Simulation summary

## amorphous indium gallium zinc oxide with an atomic ratio of In:Ga:Zn = 1:2:1, O atom (bonded to 2 Ga and 1 Zn; 3.64 Å from the defect) at interstitial H (charge -1; as H on metal; nearest metals Zn at 1.7 Å, Ga at 1.9 Å, Ga at 2.5 Å, Ga at 2.8 Å and Zn at 3.1 Å)
r²SCAN results
remark: such values missed their lab check; a learned potential made the glass; usually not the lowest form at this charge; includes a lasting rearrangement of the glass
¹⁷O quadrupole coupling constant (C_Q): 5.53 MHz
η (EFG): 0.53

## Σ15 (5-12)[11-2] symmetric tilt grain boundary in CsCl-type NiAl
GGA-PBEsol results
remark: not checked against measurements
W_sep (work of separation): 3.62 J/m²

## gas-phase dissociative electron attachment e⁻ + SiF(NHMe) → SiF⁻ + NHMe
B2GP-PLYP-D3(BJ)//ωB97X-D3(BJ) results
remark: not checked against measurements
thermochemical onset at 0 K: 3.61 eV

## hydroxylated monoclinic HfO2(-111) with 2.3 terminal and 2.3 bridging OH per nm², after adsorption of 6.1 HCl per nm², 1.31 nm² cell
r²SCAN+rVV10 results
broken backbonds per supercell: 0.0

## surface reaction CH2C(O)O* + O* ⟶ CHC(O)O* + OH* on the Ru(10-15) slab
harmonic transition-state theory on RPBE//rev-vdW-DF2 results
log10 of the site-normalized forward rate constant in s⁻¹ at unit coverages, 200 °C: -5.8
log10 of the site-normalized forward rate constant in s⁻¹ at unit coverages, 300 °C: -2.4
log10 of the site-normalized forward rate constant in s⁻¹ at unit coverages, 400 °C: -0.1
log10 of the reverse reaction rate per site in s⁻¹ at unit coverages and 300 °C: 2.6

## tetragonal NbAs (niobium arsenide) (I4_1md), suspended (100)-oriented film, 0.69 nm in thickness,, 4 atomic layers
PBEsol + non-self-consistent spin-orbit coupling on rescaled r²SCAN geometries results
remark: a slightly lower magnetic state may exist
density of states at the Fermi level: 0.877 states/(eV atom)

## amorphous indium gallium zinc oxide with an atomic ratio of In:Ga:Zn = 3:1:1, Ga atom (bonded to 4 O at 1.82 to 1.87 Å), defect-free, quenched sample 3
HSE06 on r²SCAN geometries results
remark: such values missed their lab check; a learned potential made the glass
C_Q (e²qQ/h) of ⁷¹Ga: -12.0 MHz

## carbon interstitial in an asymmetric Σ27 CSL boundary of fcc copper, misorientation angle 35.4°, boundary planes (1 -4 1)/(-11 -4 5), site ranked 22 of 65 from the most stable by a learned potential, 1.23 solute atoms per nm²
PBEsol + Landauer transport results
remark: the same calculation in r2SCAN missed its lab check on pure metals' clean boundaries
increase in resistance-area product over the clean boundary: 0.111 fΩ m²
RA: 0.279 fΩ m²
R̄: 24.0 %
Landauer–Büttiker conductance per unit area: 0.8613 ×10¹⁵ S/m²